[PBEsol ΔSCF on r²SCAN+rVV10 geometries] bare (0001)-oriented titanium surface, surface Ti atom (bonded to H and 9 Ti; 0.1 Å below the adsorbate-free surface's top heavy atom; one of 2 alike) beside reacted SiMe3Cl (split into C3H7Si (on Ti), 2 × H (on Ti) and Cl (on Ti)), coverage 0.84 per nm² (remark: its lab check passed, but had no case like this; other products may be lower): binding energy of the Ti 2p3/2 photoemission line (zero at the Fermi level, calibrated using one measured line) = 453.60 eV, ΔBE(Ti 2p3/2) vs. the substrate peak = -0.13 eV
[PBEsol ΔSCF on r²SCAN+rVV10 geometries] OH-terminated anatase TiO2(001) (4.7 terminal OH nm⁻²), surface Ti atom (bonded to 5 O, and to O of the adsorbate; 1.6 Å below the adsorbate-free surface's top heavy atom) beside intact adsorbed BuOH, coverage 0.78 per nm² (remark: the real surface's full reconstruction is left out; its calibration, in a metal, may not carry over; less sure for a transition metal in a compound): Ti 2p3/2 BE (vs. E_vac of the adsorbate-free surface, one-point calibration to experiment) = 463.08 eV
[PBEsol ΔSCF on r²SCAN+rVV10 geometries] bare TiN(100) surface, surface Ti atom (bonded to 5 N, and to N of the adsorbate; 0.1 Å below the adsorbate-free surface's top heavy atom) beside intact adsorbed SiH3(NMe2), coverage 0.86 per nm² (remark: its lab check passed, but had no case like this; its calibration, in a metal, may not carry over): binding energy of the Ti 2p3/2 photoemission line (zero at the Fermi level, calibrated using one measured line) = 454.77 eV
[r²SCAN ΔSCF] amorphous Al2O3 sandwiched between TiN(001) electrodes with 5.2 additional O atoms/nm², Ti atom (bonded to 5 O at 1.75 to 2.18 Å and 1 N at 2.06 Å; bonded to the added O; 1.9 Å into the amorphous Al2O3 from the electrode's outer plane) at interstitial O (1.7 Å into the amorphous Al2O3 from the electrode's outer plane) in a stack (remark: atoms' shifts narrowly missed their lab check; one small model of the interface; the stack has a lower, rebuilt form; includes a wider rearrangement of the stack; atoms move off their sites; a final state screened by an electron from the metal, up to 1 eV under the poorly screened one): Ti 2p3/2 CEBE (zero at E_F, scale calibrated to one measured line) = 456.39 eV, Ti 2p XPS peak shift on the binding-energy scale, measured from the mean position inside the defect-free electrode = 1.35 eV
[RPBE ΔSCF on r²SCAN+rVV10 geometries] bare (100)-oriented copper surface, Ti atom (in C6H18N3Ti; bonded to 3 N, and to 3 Cu of the surface) of the adsorbed product of the step Ti(NMe2)4 → Ti(NMe2)3* + NMe2*, coverage 0.99 per nm² (remark: its lab check passed, but had no case like this; its calibration, in a metal, may not carry over; the product may have lower forms; less sure for a transition metal in a compound): binding energy of the Ti 2p3/2 photoemission line (zero at the Fermi level, calibrated using one measured line) = 455.06 eV
[PBEsol ΔSCF on r²SCAN+rVV10 geometries] Si3N4(0001) (β phase, OH: 6.0 nm⁻², NH: 6.0 nm⁻²), Ti atom (in C8H25N4Ti; bonded to 4 N, and to O of the surface) of reacted Ti(NMe2)4 (turned into C8H25N4Ti (with H from the slab, on O)), coverage 0.67 per nm² (remark: its lab check passed, but had no case like this; the surface is metastable, as it has a lower form; its calibration, in a metal, may not carry over; other products may be lower; less sure for a transition metal in a compound): Ti 2p3/2 BE (vs. E_vac of the adsorbate-free surface, one-point calibration to experiment) = 460.91 eV